r²SCAN+rVV10 predicts that the reaction NH* → N* + H* (decomposition of an adsorbed fragment; the group's H moves to a surface Ge atom that is two bonds from its site) bridging the two atoms of one dimer (Si and Si) on otherwise clean Si₀.₅Ge₀.₅(001)-(2×1) coherently strained to Si (−2.0% strain) (lateral cell area of 2.36 nm²) (remark: one random arrangement of the alloy) has a transition-state interatomic distance of the H–Ge bond made in the reaction of 1.77 Å, a d(N–H) at the TS (bond cleaved) of 1.57 Å and a lower bound on ν_imag at the transition state of 1315 cm⁻¹.